Task: estimate the optB88-vdW//rev-vdW-DF2 result for the reaction NH3* → NH2* + H* on Mo(110) precovered with 2.3 (Cp) per nm² (1.75 nm² cell) (remark: the same calculation in rev-vdW-DF2 missed its lab check on clean surfaces' barriers; the clean surface's cell may differ in width).
Answer: energy of the transition state less that on the clean surface, both relative to the gas 0.12 eV

Q: What does optB88-vdW//rev-vdW-DF2 give for the decomposition of SiH3Br* to SiH3* + Br* over silicon-terminated C54 TiSi2(111) with additional preadsorbed silicon (17.6 atoms/nm²) (periodic surface cell of 1.36 square nanometres) (remark: the same calculation in rev-vdW-DF2 missed its lab check on clean surfaces' barriers; the layer has a lower arrangement that the search missed; the surface itself rearranges; counts from the reactant's rearranged layer; the search may have missed a lower arrangement of the layer; the clean surface's value is doubtful; it binds differently on the clean surface)?
A: The energy of the transition state less that on the clean surface, both relative to the gas is 0.09 eV.

Q: What does r2SCAN+rVV10//rev-vdW-DF2 give for HI* + Cl* → HCl* + I* on Ru(0001) predosed to 7.9 Cl per nm² (periodic surface cell of 1.02 square nanometres) (remark: the same calculation in rev-vdW-DF2 missed its lab check on clean surfaces' barriers; the barrier may be too high, as the path starts above the reactants' lowest state; it binds differently on the clean surface)?
A: The energy of the transition state less that on the clean surface, both relative to the gas is 3.12 eV.

Q: What does RPBE//rev-vdW-DF2 give for the reaction Ir(EtCp)(cod)* → Ir(cyclo[C(CHCH3)CHCHCHCH])(cod)* + H* on Ir(111) precovered with 0.6 (EtCp) per nm² (1.61 nm² cell, cod: 1,5-cyclooctadiene) (remark: it binds differently on the clean surface)?
A: The energy of the transition state less that on the clean surface, both relative to the gas is 0.31 eV.

Task: estimate the r2SCAN+rVV10//rev-vdW-DF2 result for the decomposition of adsorbed RhCl(CO)2 to adsorbed RhCl(CO) and CO over the rhodium (111) surface with 7.9 preadsorbed CO per square nanometer (periodic surface cell of 1.01 square nanometres) (remark: the same calculation in rev-vdW-DF2 missed its lab check on clean surfaces' barriers; the slab's lower magnetic state isn't used).
Answer: energy of the transition state less that on the clean surface, both relative to the gas 1.29 eV

Q: What does RPBE//rev-vdW-DF2 give for the reaction SiCl2SiCl3* → SiCl3* + SiCl2* on Si-terminated tetragonal MoSi2(112) precovered with 3.2 CH per nm² (periodic surface cell of 1.24 square nanometres) (remark: the barrier may be too high, as the path starts above the reactants' lowest state; the surface itself rearranges; the clean surface's value is doubtful)?
A: The energy of the transition state less that on the clean surface, both relative to the gas is 0.23 eV.

Task: estimate the optB88-vdW//rev-vdW-DF2 result for the reaction Al(CH3)3* → Al(CH3)2* + CH3* on Al/Sc-terminated Al3Sc(111) precovered with 8.6 Cl per nm² (1.16 nm² cell) (remark: the same calculation in rev-vdW-DF2 missed its lab check on clean surfaces' barriers; it binds differently on the clean surface).
Answer: energy of the transition state less that on the clean surface, both relative to the gas 1.36 eV

Task: estimate the RPBE//rev-vdW-DF2 result for the reaction Ni(tmeda)Cl2* → Ni(CH3N(CH2)CH2CH2N(CH3)CH3)Cl2* + H* on Ni/Si-terminated NiSi(111) precovered with 2.6 Si per nm² (1.54 nm² cell, tmeda: tetramethylethylenediamine) (remark: may be bound too weakly, as this method favours another spin; it binds differently on the clean surface).
Answer: energy of the transition state less that on the clean surface, both relative to the gas 0.29 eV

Q: What does RPBE//rev-vdW-DF2 give for the reaction Ru(acac)2(CO)2* → Ru(CH3C(O)CC(CH3)O)(acac)(CO)2* + H* on Al-terminated RuAl(100) precovered with 1.9 acac per nm² (1.61 nm² cell, acac: acetylacetonate) (remark: the barrier may be too high, as the path starts above the reactants' lowest state; the clean surface was searched harder than the layer)?
A: The energy of the transition state less that on the clean surface, both relative to the gas is 2.32 eV.

Q: What does RPBE//rev-vdW-DF2 give for the surface reaction Al(C2H5)3(a) → Al(C2H5)2(a) + C2H5(a) on Al-terminated θ-CuAl2(001) prefunctionalized with 1.1 acac groups/nm² (1.83 nm² cell, acac: acetylacetonate) (remark: the clean surface's cell may differ in width)?
A: The energy of the transition state less that on the clean surface, both relative to the gas is 0.00 eV.